DFT results

gas-phase dissociative ionization e⁻ + AlH(OiPr) → AlH + OiPr⁺ (rearranged) + 2 e⁻; PBE0-D3(BJ)//ωB97X-D3(BJ) (remark: not checked against measurements); thermochemical threshold Eth(0 K): 9.11 eV
the gas-phase dissociative electron attachment e⁻ + CHF3 → CHF2⁻ + F; CCSD(T)//ωB97X-D3(BJ) (remark: not checked against measurements); thermochemical threshold Eth(0 K): 4.72 eV
electron-impact ion-pair formation from gas-phase BrCN giving N⁺ and CBr⁻, parent molecule: cyanogen bromide; ωB97M-V//ωB97X-D3(BJ) (remark: not checked against measurements); thermochemical threshold Eth(0 K): 21.17 eV
gas-phase electron-impact dissociative ionization e + GeH3(CF3) → GeH2(CF3)⁺ + H + 2e; PBE0-D3(BJ)//ωB97X-D3(BJ) (remark: not checked against measurements); thermochemical threshold Eth(0 K): 11.87 eV